First-principles data

At the optPBE-vdW level, a neutral vanadium vacancy in VRhSb [F4̄3m, No. 216] (simulation box of 24 atoms) shows a DOS within ~0.4 eV of E_F of 0.766 states/eV per atom, a spin polarization near E_F of 55.20 %, a total spin moment m_s of the cell of 2.996 μB and a largest local spin magnetic moment μ_spin of 0.615 μB.
According to GAM, a Ga dopant on a Ta site in TaS₂ [R3̄m, No. 166] (1 out of 8) has a DOS within ~0.4 eV of E_F of 0.413 states/eV per atom.